Simulation summary

crystal, symmetry, system, method, remark, result
IrNiCuAl, "F-43m, no. 216", -, hybrid DFT (HSE06), -, density of states within about 0.2 eV of the Fermi level 0.313 states/eV per atom; mean Fermi velocity 6.470 10⁵ m/s
MgCu6Zn6, "P6/mmm, no. 191", "(10-11) face, t_film = 11.4 Å", DFT-PBEsol, doubtful, density of states within about 0.2 eV of the Fermi level 0.335 states/eV per atom
Ir3Zn2, "R-3m, no. 166", "(10-11) face, t_film = 9.4 Å", optB88-vdW, -, density of states within about 0.2 eV of the Fermi level 0.892 states/eV per atom
BaSrZnAl, "R3m, no. 160", -, r2SCAN+SOC, -, density of states within about 0.2 eV of the Fermi level 1.033 states/eV per atom; mean Fermi velocity 2.501 10⁵ m/s
Co2Ag, P-3m1, "(10-10) surface, 6.8 Å film", hybrid DFT (HSE06), "doubtful: the cells may be in different spin or electronic states, so their differences needn't come from the stated change", density of states within about 0.2 eV of the Fermi level 0.305 states/eV per atom; spin polarisation near the Fermi level -29.91 %; largest spin moment on one atom 2.166 μB
Ba2As, "Fm-3m, no. 225", "(110) face, t_film = 8.2 Å", DFT (r2SCAN), -, density of states within about 0.2 eV of the Fermi level 0.920 states/eV per atom
Ge2Si2C, "Imm2, no. 44", "(100) face, t_film = 5.4 Å", r2SCAN+rVV10, "doubtful: the cells may differ in a second way, such as a distortion that only some of them made, so their differences needn't come from the stated change", density of states within about 0.2 eV of the Fermi level 0.314 states/eV per atom
Y3ScAg2, "P4/mmm, no. 123", -, DFT (r2SCAN), -, density of states within about 0.2 eV of the Fermi level 0.972 states/eV per atom
Mo2P3As, "Cm, no. 8", "(010) face, t_film = 9.4 Å", r2SCAN+SOC, -, density of states within about 0.2 eV of the Fermi level 0.644 states/eV per atom
Zr4TiZn, "P4/mmm, no. 123", -, DFT-PBEsol, -, density of states within about 0.2 eV of the Fermi level 1.175 states/eV per atom
V3C2, "Cmcm, no. 63", "(010) face, t_film = 18.6 Å", hybrid DFT (HSE06), -, density of states within about 0.2 eV of the Fermi level 0.357 states/eV per atom
CaYAuGe, F-43m, "(110) surface, 10.1 Å film", DFT (LDA), doubtful, density of states within about 0.2 eV of the Fermi level 0.212 states/eV per atom
Ba3O2, I41md, "(110) surface, 8.2 Å film", DFT-PBEsol, -, density of states within about 0.2 eV of the Fermi level 0.582 states/eV per atom
SrCuMnTe3, "P21/m, no. 11", "(010) face, t_film = 4.1 Å", DFT-PBEsol, -, density of states within about 0.2 eV of the Fermi level 0.369 states/eV per atom; spin polarisation near the Fermi level 99.98 %; largest spin moment on one atom 3.771 μB
Mg2PdSn2, I41/amd, "(101) surface, 9.1 Å film", DFT-PBEsol, -, density of states within about 0.2 eV of the Fermi level 0.220 states/eV per atom
ScPd4Au5, "P-1, no. 2", "(001) face, t_film = 12.1 Å", DFT-PBEsol, -, density of states within about 0.2 eV of the Fermi level 0.353 states/eV per atom